Computed values

Crystal; System; Functional; Remark; Result
amorphous ternary oxide containing indium and zinc in a mole ratio of 1 to 2; Zn atom (bonded to 4 O at 1.90 to 2.06 Å), pristine structure from quench run 4; LAK on r²SCAN geometries; "such values missed their lab check; a learned potential made the glass"; quadrupole coupling C_Q of ⁶⁷Zn -18.5 MHz
amorphous ternary oxide containing indium and zinc in a mole ratio of 1 to 3; "Zn atom (with a share of the trapped electrons; neighbours O at 1.98, 2.06 and 2.07 Å; nearest metal Zn at 2.45 Å; 1.9 Å from the defect) at an O vacancy (charge 0; the missing O was bonded to 1 In and 3 Zn; nearest metals Zn at 1.8 Å, Zn at 1.9 Å, In at 2.2 Å, Zn at 2.8 Å and Zn at 3.4 Å)"; r2SCAN meta-GGA; "such values missed their lab check; a learned potential made the glass"; "quadrupole coupling C_Q of ⁶⁷Zn 43.6 MHz; field-gradient asymmetry η 0.15"
amorphous ternary oxide containing gallium and zinc in a mole ratio of 1 to 1; "Zn atom (bonded to 3 O and 1 H; to 4 O without the defect; 1.90 Å from the defect) at an O vacancy holding one H (charge +1; as H on metal; the missing O was bonded to 1 Ga and 2 Zn; nearest metals Ga at 1.7 Å, Zn at 2.0 Å, Zn at 2.2 Å, Zn at 2.9 Å and Zn at 3.8 Å)"; LAK on r²SCAN geometries; "such values missed their lab check; a learned potential made the glass"; quadrupole coupling C_Q of ⁶⁷Zn -27.4 MHz
amorphous In-Zn oxide (In:Zn = 1:5); "Zn atom (bonded to 4 O; 3.51 Å from the defect) at an O vacancy (charge 0; the missing O was bonded to 1 In and 3 Zn; nearest metals Zn at 1.5 Å, Zn at 2.0 Å, Zn at 2.4 Å, In at 2.5 Å and Zn at 3.1 Å)"; HSE06 on r²SCAN geometries; "such values missed their lab check; a learned potential made the glass"; quadrupole coupling C_Q of ⁶⁷Zn -9.5 MHz
amorphous ternary oxide containing gallium and zinc in a mole ratio of 1 to 2; "Zn atom (bonded to 3 O; 2.41 Å from the defect) at an O vacancy (charge +2; the missing O was bonded to 4 Zn; nearest metals Zn at 1.9 Å, Zn at 2.1 Å, Zn at 2.4 Å, Zn at 3.0 Å and Zn at 3.3 Å)"; LAK on r²SCAN geometries; "such values missed their lab check; a learned potential made the glass; the sign means little, as η is near 1"; quadrupole coupling C_Q of ⁶⁷Zn 46.1 MHz